Computed values

- ceria (CeO2), Sn replacing Ce (Sn_Ce): DD-RSH-CAM (remark: this charge state isn't settled) distance from the Sn atom to its nearest neighbour, O (charge 0) 2.01 Å, displacement of the Sn atom from the lattice site (charge 0) 0.00 Å
- bare CoSi2(111), ending in a Si-Co-Si trilayer, C atom (bonded to O and Co; C-O 1.14 Å, C-Co 1.80 Å; one of 2 alike) of intact adsorbed Co(CO)3(NO), coverage 0.91 per nm²: RPBE ΔSCF on r2SCAN+rVV10 geometries (remark: not checked against measurements; at best metastable, as a reacted form is lower) core-level C 1s binding-energy shift (relative to C bonded to O and Co in gaseous Co(CO)3(NO), after adding the adsorbate-free surface's work function) -2.37 eV
- L12 NbRu3 (Pm-3m): TASK (remark: not checked against measurements) ballistic conductance per area (across the (001) plane) 1.54 ×10¹⁵ S/m², ballistic conductance per area (across the (110) plane) 1.53 ×10¹⁵ S/m², ballistic conductance per area (across the (111) plane) 1.56 ×10¹⁵ S/m², ballistic conductance per area (mean over all planes) 1.55 ×10¹⁵ S/m²
- a-InGaZnO4 (cooling rate 3 K/ps), Ga atom (bonded to 4 O; 3.49 Å from the defect) at an O vacancy holding two H (charge +2; as one H on metal and a hydroxyl; the missing O was bonded to 1 In, 1 Ga and 1 Zn; nearest metals In at 2.0 Å, Ga at 2.0 Å, Zn at 2.5 Å, Zn at 2.9 Å and Ga at 2.9 Å): r2SCAN (remark: such values missed their lab check; a learned potential made the glass; the sign means little, as η is near 1) quadrupole coupling C_Q of ⁷¹Ga -16.9 MHz, field-gradient asymmetry η 1